Simulation summary

Li<sub>2</sub>PaUN<sub>4</sub> (lithium protactinium uranium nitride) (I-4m2, tetragonal) by r2SCAN → U local moment 0.92 Bohr magnetons
Pd9CuSn2 (P4/mmm) by r2SCAN → closest Pd–Cu contact distance 2.71 Å, d<sub>NN</sub>(Pd–Pd) 2.71 Å, closest Pd–Sn contact distance 2.79 Å
Sc<sub>4</sub>Nb<sub>2</sub>C<sub>3</sub>Bi<sub>3</sub> (C2/c, monoclinic) by r2SCAN → theoretical energy gap including spin-orbit interaction 0.00 eV
BaHI (P4/nmm, tetragonal) by r2SCAN+rVV10 → density of states effective mass for electrons 0.50 mₑ, 300 K effective density of conduction-band states N<sub>C</sub> 8.9e+18 per cm³, energy offset of the second conduction band from the first 1.11 eV, effective mass of a hole (m*<sub>h</sub>) 0.81 mₑ, hole DOS effective mass 0.80 mₑ, effective DOS N<sub>v</sub> (T = 300 K) 1.8e+19 per cm³
LaHP<sub>2</sub>O<sub>7</sub>·3H<sub>2</sub>O (Aea2, orthorhombic) by r2SCAN+rVV10 → effective mass of holes in the c direction 1.7 mₑ, a-axis hole effective mass 2.0 mₑ
ZrRhSi (zirconium rhodium silicide) (Pnma, orthorhombic) by r2SCAN → N_4d(E<sub>F</sub>) of Zr in states/(eV·Zr atom) 0.90, N_4d(E<sub>F</sub>) of Rh in states/(eV·Rh atom) 0.53, N_3p(E<sub>F</sub>) of Si in states/(eV·Si atom) 0.26
intermetallic LuNiGa<sub>4</sub> (Cmcm, orthorhombic) by r2SCAN → formation energy -0.52 eV per atom
K5VO4F2 (Amm2) by r2SCAN → K 3p PDOS per atom integrated over occupied states 6.0, band center ε_3p − E<sub>VBM</sub> of occupied K states -11.65 eV, V 3d PDOS per atom integrated over occupied states 3.0, band center ε_3d − E<sub>VBM</sub> of occupied V states -2.35 eV, O 2p PDOS per atom integrated over occupied states 5.0, band center ε_2p − E<sub>VBM</sub> of occupied O states -1.28 eV
Ba<sub>2</sub>MnB<sub>6</sub>O<sub>12</sub> (R-3, rhombohedral) by r2SCAN+U → principal EFG component V<sub>zz</sub> at the Ba site 8.06 ×10²¹ V/m², η<sub>Q</sub>(Ba) 0.00, abs(C<sub>Q</sub>) for Ba 46.0 MHz, highest Ba NQR frequency 23.0 MHz, principal EFG component V<sub>zz</sub> at the Mn site -2.23 ×10²¹ V/m², η<sub>Q</sub>(Mn) 0.00
intermetallic HfPdPtZn (I-4m2, tetragonal) by r2SCAN → N(E<sub>F</sub>) including spin-orbit coupling 0.22 per eV per atom
AcPd<sub>2</sub>F<sub>8</sub> (actinium palladium fluoride) (Immm, orthorhombic) by r2SCAN → principal EFG component V<sub>zz</sub> at the Ac site 12.6 ×10²¹ V/m², η<sub>Q</sub>(Ac) 0.23
Y4AgZn3 (R-3m) by r2SCAN → G 34.3 GPa, Young's modulus 87.9 GPa, Poisson's ratio σ 0.28, theoretical density 5.97 g/cm3, bulk modulus −V(∂P/∂V) 67.0 GPa, universal anisotropy index (5G_V/G<sub>R</sub> + K<sub>V</sub>/K<sub>R</sub> − 6) 0.46
Cs2RbAg3P2 (R-3m) by r2SCAN → r2SCAN band gap without spin-orbit coupling 1.77 eV
intermetallic CrFe<sub>4</sub>Ga (Imma, orthorhombic) by r2SCAN → theoretical bandgap energy 0.00 eV
BaGeWO<sub>6</sub> (P-31c, trigonal) by r2SCAN → theoretical bandgap energy 2.79 eV
Y3Mg3CuSn2 (P-62m) by r2SCAN → spectral reflectance R(λ) at 450 nm 48 %, spectral reflectance R(λ) at 550 nm 51 %, spectral reflectance R(λ) at 633 nm 56 %, spectral reflectance R(λ) at 650 nm 56 %